{"formula": "tantalum carbide", "sg": "Fm-3m, cubic", "case": "isolated [110] nanowire with a diameter of 0.42 nm, made, periodic Ta2C2 cell of 4 atoms, current parallel to the wire, at 300 K", "xc": "PBEsol on rescaled r2SCAN geometries", "remark": "not checked against measurements; gapped, so only thermal carriers conduct and the value is very unsure", "Sharvin conductance [G₀]": 0.700, "area-normalized ballistic conductance [×10¹⁵ S/m²]": 0.389, "Sharvin conductance per unit area relative to the bulk value": 0.359, "fraction of bulk conductivity at the same constant scattering time": 0.136, "majority-spin fraction of the ballistic conductance [%]": 100}
{"formula": "Re", "sg": "P63/mmc", "case": "free-standing 0.77 nm diameter [10-10] nanowire, 15 atoms per repeat, 300 K, current along the wire", "xc": "RPBE on rescaled r2SCAN geometries", "remark": "not checked against measurements", "Sharvin conductance [G₀]": 3.49, "area-normalized ballistic conductance [×10¹⁵ S/m²]": 0.576, "Sharvin conductance per unit area relative to the bulk value": 0.523, "fraction of bulk conductivity at the same constant scattering time": 0.242}
{"formula": "ditantalum silicide", "sg": "I4/mcm, tetragonal", "case": "isolated [110] nanowire with a diameter of 0.84 nm, made, periodic Ta20Si10 cell of 30 atoms, current parallel to the wire, at 300 K", "xc": "PBEsol + non-self-consistent spin-orbit coupling on rescaled r2SCAN geometries", "remark": "not checked against measurements; partly reconstructed from the ideal cut; run without spin, though it may be magnetic", "Sharvin conductance [G₀]": 2.14, "area-normalized ballistic conductance [×10¹⁵ S/m²]": 0.303, "Sharvin conductance per unit area relative to the bulk value": 1.17, "fraction of bulk conductivity at the same constant scattering time": 0.562}
{"formula": "Os2Al3", "sg": "I4/mmm", "case": "free-standing 1.18 nm diameter [110] nanowire, 35 atoms per repeat, as Al21Os14, 300 K, current along the wire", "xc": "RPBE on rescaled r2SCAN geometries", "remark": "not checked against measurements; partly reconstructed from the ideal cut; its moments gain little, and may vanish with more k-points", "ballistic quantum conductance at ΔEF = -0.2 eV [G₀]": 5.97, "ballistic quantum conductance at ΔEF = -0.1 eV [G₀]": 5.19, "ballistic quantum conductance at ΔEF = +0.1 eV [G₀]": 5.21, "ballistic quantum conductance at ΔEF = +0.2 eV [G₀]": 6.02}
{"formula": "niobium disilicide", "sg": "P6_222, hexagonal", "case": "isolated [10-10] nanowire with a diameter of 0.82 nm, made, periodic Nb10Si20 cell of 30 atoms, current parallel to the wire, at 300 K", "xc": "PBEsol on rescaled r2SCAN geometries", "remark": "not checked against measurements; its moments gain little, and may vanish with more k-points", "Sharvin conductance [G₀]": 3.58, "area-normalized ballistic conductance [×10¹⁵ S/m²]": 0.530, "Sharvin conductance per unit area relative to the bulk value": 1.52, "fraction of bulk conductivity at the same constant scattering time": 1.48, "majority-spin fraction of the ballistic conductance [%]": 50}
{"formula": "Al3Pt2", "sg": "P-3m1, trigonal", "case": "isolated [10-10] nanowire with a diameter of 0.75 nm, made, periodic Al12Pt8 cell of 20 atoms, current parallel to the wire, at 300 K", "xc": "PBEsol + non-self-consistent spin-orbit coupling on rescaled r2SCAN geometries", "remark": "not checked against measurements; partly reconstructed from the ideal cut; a lower structure may have been missed", "ballistic quantum conductance at ΔEF = -0.2 eV [G₀]": 1.65, "ballistic quantum conductance at ΔEF = -0.1 eV [G₀]": 1.71, "ballistic quantum conductance at ΔEF = +0.1 eV [G₀]": 1.79, "ballistic quantum conductance at ΔEF = +0.2 eV [G₀]": 1.06}
{"formula": "tantalum nitride", "sg": "Fm-3m, cubic", "case": "isolated [100] nanowire with a diameter of 0.43 nm, made, periodic Ta3N3 cell of 6 atoms, current parallel to the wire, at 300 K", "xc": "DFT (r2SCAN)", "remark": "not checked against measurements", "ballistic quantum conductance at ΔEF = -0.2 eV [G₀]": 2.96, "ballistic quantum conductance at ΔEF = -0.1 eV [G₀]": 2.92, "ballistic quantum conductance at ΔEF = +0.1 eV [G₀]": 2.00, "ballistic quantum conductance at ΔEF = +0.2 eV [G₀]": 2.00}
{"formula": "AlOs", "sg": "Pm-3m, cubic", "case": "isolated [100] nanowire with a diameter of 0.83 nm, made, periodic Al6Os6 cell of 12 atoms, current parallel to the wire, at 300 K", "xc": "PBEsol + non-self-consistent spin-orbit coupling on rescaled r2SCAN geometries", "remark": "not checked against measurements; functionals differ widely on its moments; its moments gain little, and may vanish with more k-points", "ballistic quantum conductance at ΔEF = -0.2 eV [G₀]": 7.78, "ballistic quantum conductance at ΔEF = -0.1 eV [G₀]": 8.45, "ballistic quantum conductance at ΔEF = +0.1 eV [G₀]": 7.84, "ballistic quantum conductance at ΔEF = +0.2 eV [G₀]": 6.26}